DFT results

Calculations on NaCl-type MgO supercell (16 f.u.) with 1 Ti substituting for Mg and 1 Mg vacancy (stress-free I4/mmm structure, most stable ordering found, pseudocubic frame with a ≤ b ≤ c) with PBEsol on r2SCAN+rVV10 geometries (remark: not checked against measurements) yield an average Born effective charge of Mg along the a axis of 1.99 e, a mean Born effective charge Z*bb of Mg of 1.99 e, a mean Born effective charge Z*cc of Mg of 1.98 e, an average Born effective charge of Ti along the a axis of 4.78 e, a mean Born effective charge Z*bb of Ti of 4.78 e and a mean Born effective charge Z*cc of Ti of 4.56 e. With PBEsol on r2SCAN+rVV10 geometries, we obtain for Cd-substituted rocksalt MgO (1 Cd_Mg per 16-f.u. cell) (space group Im-3m, no applied stress, a ≤ b ≤ c in the pseudocubic setting) (remark: not checked against measurements) an average Born effective charge of Mg along the a axis of 1.99 e, a mean Born effective charge Z*bb of Mg of 1.99 e, a mean Born effective charge Z*cc of Mg of 1.99 e, an average Born effective charge of Cd along the a axis of 2.11 e, a mean Born effective charge Z*bb of Cd of 2.11 e and a mean Born effective charge Z*cc of Cd of 2.11 e.